At the isotropic Eliashberg theory in PBEsol level, Lu2CuSi3 [Imm2, No. 44] shows an isotropic Migdal–Eliashberg critical temperature of 0.0 K.

According to isotropic Eliashberg theory in PBEsol, La2CuSi3 [P-6m2] has an isotropic Migdal–Eliashberg critical temperature of 1.0 K.